Simulation summary

Calculations on a substitutional S impurity at the O site next to a substitutional La impurity at the Hf site (SO–LaHf) in baddeleyite-type hafnium dioxide (charge 0, spin 1/2, on the O site with 3 Hf at a mean 2.08 Å, about C1 symmetry, nucleus: O with 3 Hf at 2.06 to 2.24 Å and 1 S at 2.32 Å, 2.32 Å from the atom with the most spin) with HSE06 hybrid DFT (remark: this charge is never the stable one) yield an atomic p spin population ρp (PAW sphere) of 0.257 electrons. Calculations on SiH3CH3* → CH3* + SiH3* on CH2CHCH2-precovered (3.4 nm⁻²) Co/Si-terminated CoSi(100) (surface cell area 1.17 nm²) with harmonic transition-state theory on RPBE//rev-vdW-DF2 (remark: the layer rearranges into a higher form than its reference, and a lower one may exist) yield a log10 of the reverse rate constant in s⁻¹ at 300 °C, per site at unit coverages of 4.6 and a base-10 logarithm of the reaction probability per incident gas molecule at 300 °C, if not blocked by the layer of -22.5. Calculations on a substitutional Ti impurity at the Zr site next to a substitutional N impurity at the O site (TiZr–NO) in monoclinic zirconium oxide (charge +2, spin 1/2, on the O site with 3 Zr at a mean 2.09 Å, about C1 symmetry, nucleus: Zr with 7 O at 2.07 to 2.28 Å, 3.12 Å from the atom with the most spin) with PBEsol on HSE06 geometries (remark: not checked against measurements) yield an e²qQ/h (⁹¹Zr) of -41.4 MHz. Calculations on monoclinic (P21/c) Hf0.5Zr0.5O2 with Se on 6.25% of the anion sites (unstressed, disorder represented by a single Hf16Zr16O60Se4 quasirandom cell) with DFT-LDA yield a mean static k value at fixed strain of 21.7, a smallest eigenvalue of the static εr tensor at zero strain change of 17.5, an intermediate principal component of the static permittivity tensor (clamped) of 23.4 and a greatest principal value of the static relative permittivity tensor at zero strain change of 24.1. Calculations on atomically adsorbed nitrogen on Cl-covered NbSi2(10-12) (Si-terminated, initial Cl coverage 3.9 per nm²) (surface cell area 1.53 nm²) with rev-vdW-DF2 (remark: this method missed its lab check on clean surfaces; the surface itself rearranges) yield a change in adsorbate binding energy from the clean surface (positive = weakened, negative = strengthened) of -0.10 eV. Calculations on a Zn atom (bonded to 4 O; 3.55 Å from the defect) at an O vacancy (charge +2; the missing O was bonded to 1 In and 3 Zn; nearest metals Zn at 2.5 Å, In at 2.8 Å, Zn at 2.9 Å, Zn at 3.0 Å and Zn at 3.1 Å) in amorphous In-Zn oxide (In:Zn = 1:2) with LAK on r²SCAN geometries (remark: such values missed their lab check; a learned potential made the glass; the sign means little, as η is near 1) yield an electric quadrupole interaction constant C_Q(⁶⁷Zn) of 17.3 MHz. With r²SCAN ΔSCF on r²SCAN+rVV10 geometries, we obtain for an O atom (in HO2; bonded to O, and to Si of the surface) of the adsorbed product of the step NH2* + H2O2 → OOH* + NH3 on amorphous Si2N2O with 1.7 NH2, 3.4 OH and 3.4 NH per nm² (coverage 0.85 per nm²) (remark: not checked against measurements; one small patch, and a learned potential made the glass; the surface is metastable, as it has a lower form; the product may have lower forms) a ΔBE_i(O 1s) vs. gas-phase H2O2, O bonded to H and O of -0.41 eV. With optB86b-vdW, we obtain for an antiparallel bilayer of Bi2Te3 in AbCaB BaCbA stacking (stacking listed bottom to top, anions in uppercase) (remark: not checked against measurements; sensitive to the choice of valence shells) an energy relative to AbCaB CbAcB stacking of 154.88 meV per unit cell and an interlayer spacing d (between the facing atomic planes) of 3.882 Å. Calculations on a C atom (in C2H6InO; bonded to 3 H and C) of the adsorbed product of the step O-InEt2* + H2O → O-InEt(OH)* + C2H6 (earlier: InEt3 binds at O-H and loses Et as C2H6) on hydroxylated wurtzite ZnO(0001), with 5.6 bridging OH per nm² (coverage 0.92 per nm²) with r²SCAN ΔSCF on r²SCAN+rVV10 geometries (remark: its lab check passed, but had no case like this; the slab has an unscreened polarization field; the slab's own field lowers the top's lines by roughly 0.2 eV against the substrate's; the product may have lower forms) yield a C 1s core-level binding energy (CLBE, from the surface's pre-adsorption vacuum level, aligned to one measured peak) of 288.74 eV. Calculations on TaF5* + H* → TaF4* + HF* at the Si-terminated (10-12) facet of TaSi2 with 13.8 H per nm² already preadsorbed (surface cell area 1.53 nm²) with rev-vdW-DF2 (remark: the barrier may be too high, as the path starts above the reactants' lowest state; the surface itself rearranges; the layer rearranges into a higher form than its reference, and a lower one may exist; the barrier may be too low, as DFT didn't follow the whole path; DFT didn't follow the whole path) yield a breaking Ta-F bond distance at the TS of 2.17 Å, a F-H bond length in the transition state (forming bond) of 1.19 Å, a magnitude of the imaginary frequency at the transition state in the rigid-slab approximation of 982 1/cm, a q_Bader(ads) at the TS of -0.17 e and a ZPE(TS) − ZPE(reactant state) of -0.11 eV. Calculations on the gas-phase dissociation Ru(CO)4(py)⁻ (in loosely held pieces) → Ru(CO)4⁻ + pyridine (py: pyridine) with ωB97M-V//ωB97X-D3(BJ) (remark: not checked against measurements) yield a ΔE of dissociation at 0 K of 0.33 eV. Calculations on a substitutional Ru impurity at the Al site (RuAl) in AlSc (space group Pm-3m, cubic) (chemical-potential range limited by precipitation of the pure elements or by vacancies forming spontaneously, without other compounds as competing phases) with RPBE on r²SCAN geometries (remark: not checked against measurements) yield a solution energy of Ru under Sc-rich conditions, relative to bulk Ru of -1.52 eV and a solution energy of Ru under Al-rich conditions, relative to bulk Ru of -0.66 eV. Calculations on a free-standing (001) film of 10 cation layers cut from rutile (P42/mnm) TiO2 (2×2 cell, with 4 HF taken up on each face per 84 Å² cell) with PBEsol on r²SCAN+rVV10 geometries (remark: not checked against measurements) yield a surface formation energy (mean of both faces, relative to the crystal and free HF at 0 K) of -0.05 J/m² and an E_ads per HF on the clean slab (negative if exothermic) of -1.782 eV. Calculations on the aqueous oxidation of the Si-C bond in Si(OH)2F-CH2SiH3, a cluster model of SiC or SiCO, by the HO2⁻ anion (1 M etchant, +3 explicit H2O, multi-step oxidation) with DLPNO-CCSD(T)/CBS//B3LYP-D4 plus ωB97M-V/SMD solvation (remark: this method missed its lab check) yield a Gibbs free energy of activation ΔG‡ at 25 °C for the greatest climb from the reactants or any previously reached minimum of 102.4 kJ mol⁻¹ and a log10 of the Eyring rate constant per bond (s⁻¹) at 25 °C and 1 M etchant of -5.1. Calculations on the reaction Co(C5H5)(CO)* → Co(C5H5)* + CO* (further dissociation; following CoCp(CO)2 → Co(C5H5)(CO)* + CO*; the grafted Co is bonded to three Pt of the surface) on unpassivated Pt(111) surface (1.07 nm² surface cell) with r²SCAN+rVV10 (remark: its electronic state is in doubt) yield a Bader partial charge of the reacting platinum atom at the transition state of -0.16 e, a Bader partial charge of the reacting cobalt atom at the transition state of 0.71 e and a Bader partial charge of the reacting carbon atom at the transition state of 1.07 e. With r2SCAN meta-GGA, we obtain for wurtzite AlN with Ca on 16.7% of the cation sites and Hf on 16.7% of the cation sites ((0001) film at 0% biaxial strain, one quasi-random Al32Ca8Hf8N48 cell, uniform polarization reversal through the layered hexagonal structure) (remark: not checked against measurements) a ΔEsw (switching barrier) of 320.4 meV per formula unit, an energy offset of the reversed-polarization state from the starting state, without dopant migration of -14.2 meV per formula unit and a spontaneous polarization Ps (half the switched charge along c) of 112.4 μC/cm². With r²SCAN+rVV10//rev-vdW-DF2, we obtain for the reaction Rh(CH2CHCH2)(CO)* → Rh(CH2CHCH2)* + CO* on Si-terminated MnP-type RhSi(011) (axes b < a < c) precovered with 6.3 Cl per nm² (surface cell area 1.58 nm²) (remark: the same calculation in rev-vdW-DF2 missed its lab check on clean surfaces' barriers; the barrier may be far too high, as the path may not begin at the reactant's lowest pose) a reaction barrier measured from the adsorbed reactant of 1.12 eV and a reverse barrier height, Eb,rev, from products at infinite separation on the surface of 1.21 eV. With RPBE, we obtain for silicon diffusion along the (001) Σ5 twist boundary in fcc Rh (remark: the same calculation in r2SCAN missed its lab check) an energy of substitutional Si relative to the lowest-energy Si configuration there of 0.00 eV, an excess energy of the Si_Rh–V_Rh defect complex over the most favorable Si state there of 1.01 eV and an E(Si interstitial or interstitialcy) − E(most stable Si state there) of 0.38 eV. Calculations on Sc substituting for one Mo atom at a depth of 1.2 Å in Si-terminated hexagonal MoSi2(10-11) with r²SCAN+rVV10 on rescaled rev-vdW-DF2 geometries (remark: the same calculation in rev-vdW-DF2 missed its lab check on pure metals) yield a substitution energy of Sc for Mo relative to bulk Sc and bulk Mo of -0.34 eV and an E_seg (vs. equivalent site 4.6 Å deep, negative when this site is preferred) of -1.00 eV. With DFT-LDA, we obtain for monoclinic (P21/c) Hf0.5Zr0.5O2 with C on 3.12% of the anion sites and compensating vacancies on 3.12% of the O sites (stress-free, one quasi-random Hf16Zr16C2O60 cell) (remark: not checked against measurements) an average ion-clamped dielectric constant ε∞ of 5.41. Calculations on the gas-phase ion-pair formation e⁻ + MnCp(CO)2(OH2) → Mn(CO)2(OH2)⁺ + Cp⁻ + e⁻ with ωB97M-V//ωB97X-D3(BJ) (remark: not checked against measurements) yield a thermochemical threshold Eth(0 K) of 7.41 eV. Calculations on the band of the C-H stretch of CH3 bonded to N (the highest in wavenumber of 3 such; 2 modes per cell) at the reacting site after the step SiMe3(NMe2) → SiMe3* + NMe2* on bare MgO(100) (1.4 nm² cell) with rev-vdW-DF2 (remark: not checked against measurements; the product may have lower forms) yield an infrared intensity per cell for polarization perpendicular to the surface of 4.8 km/mol. Calculations on Rh migration by the vacancy mechanism in TiC (space group Fm-3m) (on C's site, paired with a vacancy of C) with RPBE on r²SCAN geometries (remark: not checked against measurements) yield an Eb(solute–vacancy), with Eb > 0 for attraction of 0.47 eV. With optB86b-vdW on r²SCAN geometries, we obtain for a substitutional Pt impurity at the Zr site (PtZr) in zirconium monocarbide (ZrC) (space group Fm-3m, cubic) (chemical-potential range limited by precipitation of the pure elements or by vacancies forming spontaneously, without other compounds as competing phases) (remark: not checked against measurements) a solution energy of Pt under Zr-rich conditions, relative to bulk Pt of 4.23 eV and a solution energy of Pt under C-rich conditions, relative to bulk Pt of 3.04 eV. With r²SCAN molecular dynamics, we obtain for one impact of a neutral 15 eV Ar atom on rearranged form of amorphous Si3N4 with F and NH (incident along the normal, on a line that passes 1.77 Å from H 0.7 Å above the top and 1.30 Å from N at the top, slab at 0 K, depths below the host's highest atom, negative above it) (remark: one trajectory, not a mean; a learned potential made the glass) a projectile kinetic energy at 1.3 fs of 15.00 eV, a projectile kinetic energy at 8.8 fs of 14.85 eV, a projectile kinetic energy at 16.3 fs of 13.84 eV, a projectile kinetic energy at 25.3 fs of 10.00 eV, a projectile kinetic energy at 35.8 fs of 5.11 eV and a projectile kinetic energy at 40.3 fs of 3.26 eV. Calculations on a substitutional Au impurity at the Ga site (AuGa) in zincblende gallium(III) arsenide (lowest formation energy configuration for each q) with DD-r²SCAN (remark: the spin is unsure) yield an acceptor level (0/−1) above Ev of 0.42 eV, a pressure coefficient of the energy separation from the VBM up to the (0/-1) level of 1 meV/GPa and a pressure coefficient of the energy separation from the (0/-1) level up to the CBM of 113 meV/GPa. As measured, GaAs (F-43m) has a defect level above the valence band of 0.397 eV (for Au, acceptor, substitutional, DLTS). With RPBE on rescaled rev-vdW-DF2 geometries, we obtain for a substitutional Nb impurity at a lattice site 4.6 Å beneath the (110) surface of Ta (remark: the same calculation in rev-vdW-DF2 missed its lab check on pure metals) a substitution energy of Nb for Ta relative to bulk Nb and bulk Ta of -0.01 eV. Calculations on the aqueous cleavage of the Si-N bond of Si(SiH3)2(NH2)-NHSiH3 (a cluster model of silicon-rich nitride) by F⁻ (3 further explicit waters, etchant at 1 mol/L, associative path) with r²SCAN-D4/SMD//B3LYP-D4 (remark: this method missed its lab check; rough, as its top isn't a saddle; ωB97M-V's Si-N barriers are far below those from measured etch rates) yield a Gibbs free energy of activation ΔG‡ at 25 °C for the greatest climb from the reactants or any previously reached minimum of 70.7 kJ mol⁻¹ and a log10 of the Eyring rate constant per bond (s⁻¹) at 25 °C and 1 M etchant of 0.4. Calculations on the reaction WCl* → W* + Cl* on Si-terminated tetragonal WSi2(112) precovered with 12.1 Si per nm² (1.24 nm² cell) with RPBE//rev-vdW-DF2 (remark: the surface itself rearranges) yield a reaction barrier measured from the adsorbed reactant of 0.41 eV and a TS energy shift, covered minus clean surface, gas-referenced of -0.34 eV. With r2SCAN meta-GGA, we obtain for an O atom (neighbours Ga at 1.87 Å (which has 4 O), Zn at 1.95 Å (4 O), Zn at 2.24 Å (5 O), In at 2.26 Å (6 O); 2.58 Å from the defect) at an O vacancy (charge +2; the missing O was bonded to 1 In, 1 Ga and 2 Zn; nearest metals Zn at 2.2 Å, Zn at 2.4 Å, Ga at 2.5 Å, In at 2.6 Å and Ga at 3.5 Å) in glassy InGaZnO4 (remark: such values missed their lab check; a learned potential made the glass) an oxygen-17 quadrupolar coupling C_Q of -1.69 MHz and an electric-field-gradient (EFG) asymmetry η of 0.66. With LAK on r²SCAN geometries, we obtain for an O atom (bonded to 3 Ga; 2.86 Å from the defect) at an O vacancy (charge 0; the missing O was bonded to 1 Ga and 3 Zn; nearest metals Ga at 1.6 Å, Zn at 1.7 Å, Zn at 2.6 Å, Zn at 2.8 Å and Ga at 3.2 Å) in a-Ga-Zn-O (cation ratio Ga:Zn = 1:5) (remark: such values missed their lab check; a learned potential made the glass) an oxygen-17 quadrupolar coupling C_Q of 5.24 MHz. With r2SCAN meta-GGA, we obtain for interstitial F in non-crystalline In-Zn oxide of metal ratio In:Zn = 1:3 (EF = E_CBM, μ = ½E(F2)) (remark: a learned potential made the glass; not checked against measurements) a std. dev. of formation energy over sites, q = -1 of 0.17 eV.